AB-type Ru-on-Ru(10-11) thermal ALD (A = Ru(acac)3, B = O2), doses: 10 Pa for 2 s then 100 Pa for 10 s, with 5 s purges, acac: acetylacetonate by a mean-field microkinetic model on r2SCAN+rVV10//rev-vdW-DF2 (worse than guessing on published processes) (remark: this model missed its lab check; the precursor already loosens a ligand as it lands; the model has no sink for the precursor's carbon, so any that stays limits growth; saturation is unsure, as dense layers rebuild the surface) -> onset temperature of the ALD window in a scan from 50 to 400 °C 200 °C
Rh thermal ALD on Rh(211) with Rh(acac)(cod) as the precursor and O2 followed by H2 as co-reactants, doses: 10 Pa for 2 s then 100 Pa for 10 s then 100 Pa for 10 s, with 5 s purges, acac: acetylacetonate, cod: 1,5-cyclooctadiene by a mean-field microkinetic model on optB88-vdW//rev-vdW-DF2 (worse than guessing on published processes) (remark: this model missed its lab check; every site acts as a step edge in the model; the precursor already loosens a ligand as it lands; the model has no sink for the precursor's carbon, so any that stays limits growth; saturation is unsure, as dense layers rebuild the surface) -> onset temperature of the ALD window in a scan from 50 to 400 °C 150 °C